Crystal  Symmetry  Theory  Result
Sr2TcO4  I4/mmm  r2SCAN+rVV10  elongation of the crystal's equilibrium form 1; flatness of the equilibrium crystal shape 1.3; percentage area of the main crystallographic form in the equilibrium habit 42 %; mean specific surface energy of the Wulff polyhedron 1.231 J m-2; formation energy of a 5 nm nanoparticle -2.530 eV per atom
beta-Mn2V2O7  C2/m  r2SCAN+U+rVV10  elongation of the crystal's equilibrium form 1.1; flatness of the equilibrium crystal shape 1.13; percentage area of the main crystallographic form in the equilibrium habit 34 %; mean specific surface energy of the Wulff polyhedron 0.81 J m-2; formation energy of a 5 nm nanoparticle -2.224 eV per atom; sphericity of the Wulff shape 0.92
ScNiSi  No. 62  r²SCAN  elongation of the crystal's equilibrium form 1.17; flatness of the equilibrium crystal shape 1.08; percentage area of the main crystallographic form in the equilibrium habit 38 %; mean specific surface energy of the Wulff polyhedron 1.731 J m-2; formation energy of a 5 nm nanoparticle -0.703 eV per atom; sphericity of the Wulff shape 0.93
VNi₄Ge  No. 12  r²SCAN  elongation of the crystal's equilibrium form 1.06; flatness of the equilibrium crystal shape 1.01; mean specific surface energy of the Wulff polyhedron 2.04 J m-2; formation energy of a 5 nm nanoparticle -0.043 eV per atom; sphericity of the Wulff shape 0.92
PuNbO₄  No. 15  r²SCAN  elongation of the crystal's equilibrium form 1.15; flatness of the equilibrium crystal shape 1.36; percentage area of the main crystallographic form in the equilibrium habit 27 %; mean specific surface energy of the Wulff polyhedron 0.94 J m-2; formation energy of a 5 nm nanoparticle -3.166 eV per atom; sphericity of the Wulff shape 0.911
RbAsH₂  No. 59  r2SCAN+rVV10  elongation of the crystal's equilibrium form 1.119; flatness of the equilibrium crystal shape 1.11; mean specific surface energy of the Wulff polyhedron 0.15 J m-2; formation energy of a 5 nm nanoparticle -0.267 eV per atom
Ni15O16  R-3m  r²SCAN  elongation of the crystal's equilibrium form 1; flatness of the equilibrium crystal shape 1; mean specific surface energy of the Wulff polyhedron 1.02 J m-2; formation energy of a 5 nm nanoparticle -1.046 eV per atom
La₃Ni₃Ga  No. 63  r²SCAN  elongation of the crystal's equilibrium form 1.15; flatness of the equilibrium crystal shape 1.056; percentage area of the main crystallographic form in the equilibrium habit 23 %; mean specific surface energy of the Wulff polyhedron 0.94 J m-2; formation energy of a 5 nm nanoparticle -0.241 eV per atom; sphericity of the Wulff shape 0.96
Fe2Co3Si  Cmmm  r²SCAN  elongation of the crystal's equilibrium form 1.02; flatness of the equilibrium crystal shape 1.04; mean specific surface energy of the Wulff polyhedron 2.40 J m-2; formation energy of a 5 nm nanoparticle -0.091 eV per atom; sphericity of the Wulff shape 0.93
In₄AsSe₃  No. 139  r2SCAN+rVV10  elongation of the crystal's equilibrium form 1; flatness of the equilibrium crystal shape 1; percentage area of the main crystallographic form in the equilibrium habit 75 %; mean specific surface energy of the Wulff polyhedron 0.42 J m-2; formation energy of a 5 nm nanoparticle -0.418 eV per atom; sphericity of the Wulff shape 0.91
PbCuO2  Imma  r²SCAN  elongation of the crystal's equilibrium form 1.01; flatness of the equilibrium crystal shape 1.07; percentage area of the main crystallographic form in the equilibrium habit 43 %; mean specific surface energy of the Wulff polyhedron 0.662 J m-2; formation energy of a 5 nm nanoparticle -0.898 eV per atom; sphericity of the Wulff shape 0.94
Y₃HgSe₂  No. 71  r2SCAN+rVV10  elongation of the crystal's equilibrium form 1.01; flatness of the equilibrium crystal shape 1.018; percentage area of the main crystallographic form in the equilibrium habit 52 %; mean specific surface energy of the Wulff polyhedron 0.94 J m-2; formation energy of a 5 nm nanoparticle -1.368 eV per atom; sphericity of the Wulff shape 0.85